{"formula": "I atom loss from gaseous CBr2I2 to form CBr2I", "xc": "ωB97M-V//ωB97X-D3(BJ)", "remark": "not checked against measurements", "bond dissociation energy at 0 K [eV]": 1.58}
{"formula": "Br atom loss from gaseous LaBr3 to form LaBr2", "xc": "PBE0-D3(BJ)//ωB97X-D3(BJ)", "remark": "not checked against measurements", "bond dissociation energy at 0 K [eV]": 4.63}
{"formula": "gas-phase dissociation Ge(CH2Ph)Cl3 → Ge(CH2Ph)Cl2 + Cl", "xc": "B2GP-PLYP-D3(BJ)//ωB97X-D3(BJ)", "remark": "not checked against measurements", "bond dissociation energy at 0 K [eV]": 3.96}
{"formula": "vapor-phase Al2Cl6 splitting into two neutral AlCl3 species", "xc": "PBE0-D3(BJ)//ωB97X-D3(BJ)", "remark": "not checked against measurements", "bond dissociation energy at 0 K [eV]": 1.40}